DFT results

r²SCAN+rVV10 run on adsorbate-free Ru(0001), band of the skeletal bend at C bonded to two C, O and Ru (the 4th highest in wavenumber of 4 such; one mode per cell) at the reacting site after the step Cu(acac)2 → Cu(acac)* + acac*, cell covering 1.0 square nanometres (remark: such values missed their lab check in r2SCAN+rVV10; the product may have lower forms) finished: ω_harm = 388 1/cm, harmonic frequency ω of the deuterated analog (D for H) = 351 1/cm
HSE06 run on monoclinic HfO2 (P2_1/c), aluminum on the hafnium site complexed with niobium on the hafnium site, charge -1, spin 1/2, about C1 symmetry, nucleus: O with 1 Nb at 2.03 Å and 2 Hf at 2.08 to 2.10 Å, 2.03 Å from the atom with the most spin finished: oxygen-17 hyperfine interaction tensor eigenvalue closest to zero = -6.43 MHz, ¹⁷O principal hyperfine coupling constant (middle by magnitude) = 6.65 MHz, ¹⁷O A-tensor eigenvalue of largest magnitude = 7.33 MHz, core correction A1c to the ¹⁷O Fermi-contact hyperfine coupling = 1.62 MHz
r2SCAN run on wurtzite ZnO (P63mc), Ag on Zn's site next to Li on Zn's site, in its lowest form at each charge (remark: not checked against measurements) finished: algebraically smallest eigenvalue of Pij, the elastic dipole tensor, in the 0 charge state (positive if the crystal expands) = 1.4 eV, median of the three elastic dipole tensor eigenvalues for the defect with charge 0 (positive when the crystal tends to expand) = 2.2 eV, highest principal component of the elastic dipole tensor, P_max (charge state 0, positive for expansion of the host) = 4.0 eV
LDA on r²SCAN+rVV10 geometries run on shorted capacitor of wurtzite Al0.67Sc0.33N (0001) on Ti-ended TiN(111) and under W(110), 8 cation planes thick, ordered alloy with zigzag chains of the rarer cation, rock-salt TiN and bcc W strained to fit the film, abrupt single-domain model, at the bottom electrode (remark: the same calculation in r2SCAN+rVV10 missed its lab check; the bottom electrode is strained by up to 5.6%; includes any change in the interface's bonding) finished: ΔΦB for electrons (P away from electrode − P toward electrode) = -0.96 eV
HSE06 on r²SCAN+rVV10 geometries run on rock salt AlN with Zn on 8.33% of the cation sites and Sn on 8.33% of the cation sites, stress-free, one quasi-random Al40Zn4Sn4N48 cell (remark: the same calculation in r2SCAN+rVV10 missed its lab check) finished: ΔE vs. wurtzite (B4) = 383.9 meV per formula unit
RPBE//rev-vdW-DF2 run on surface dissociation step Ru(C2H5)Cl3* + * → Ru(C2H4)Cl3* + H* on Al/Ru-terminated RuAl(110) (remark: this method puts whole depositions too far uphill) finished: energy of reaction with all species adsorbed separately = -0.10 eV
RPBE//rev-vdW-DF2 run on SiH3 adsorbed on Si-terminated tetragonal MoSi2(112) precovered with 3.6 (Cp) per nm², 1.65 nm² of surface per periodic cell (remark: the same calculation in rev-vdW-DF2 missed its lab check on clean surfaces; the layer rearranges into a higher form than its reference, and a lower one may exist; the search may have missed a lower arrangement of the layer; the clean surface's cell may differ in width) finished: adsorption energy difference from the bare surface (positive if weaker) = 0.99 eV
HSE06 on r²SCAN geometries run on amorphous oxide with a metal composition of In:Ga:Zn = 1:3:6, O atom (bonded to 1 In, 1 Ga and 1 Zn at 1.79 to 2.10 Å), non-defective cell, melt-quench realization 7 (remark: such values missed their lab check; a learned potential made the glass) finished: ¹⁷O C_Q = 5.20 MHz
rev-vdW-DF2//r²SCAN+rVV10 run on 4H-SiC(0001), with one OH on each top Si atom, reaction O-H* + Si2Cl6 → O-Si(SiCl3)Cl2* + HCl (first ligand exchange; SiCl3 = trichlorosilyl), calculated in a cell of 0.98 square nanometers (remark: r2SCAN+rVV10 missed its lab check on barriers; on the hexagonally stacked one of this polytype's two terraces) finished: activation energy Ea measured from the adsorbed state = 1.62 eV, energy of the activated complex with the isolated reactants taken as zero = 1.15 eV, ΔE‡_rev (adsorbed products → TS) = 1.42 eV, maximum rise in energy from any state to a later one on the full reaction and desorption profile = 1.62 eV
PBEsol ΔSCF on r²SCAN+rVV10 geometries run on adsorbate-free W(110), C atom (bonded to 2 H and C, and to 3 W of the surface; one of 2 alike) of intact adsorbed (2,4-dimethylpentadienyl)(ethylcyclopentadienyl)ruthenium, surface concentration Γ = 0.88 nm⁻² (remark: its lab check passed, but had no case like this; partly dissociated, with a bond stretched by over 18%) finished: C 1s binding energy (referenced to the Fermi level, calibrated to one measured line) = 284.62 eV
r²SCAN+rVV10 with HSE06 band edges run on Mg3CdTe4 (P-43m), O on Te's site, an ordered alloy (remark: may be too deep; a charge may not be stable; such peaks were too low in GaN) finished: peak emission energy Eem for hole capture at charge -1 (if radiative) = 1.82 eV
PBEsol on r²SCAN geometries run on interstitial metal atom, Au, in a-SiN:H with hydrogen concentration of 20 at.%, charge q = +1, average of all cells (remark: not checked against measurements; the glass is a bond-switching model; the guest binds to a flaw of the glass in some cells) finished: diffusion barrier for 10 Å of travel starting at the global-minimum site = 2.19 eV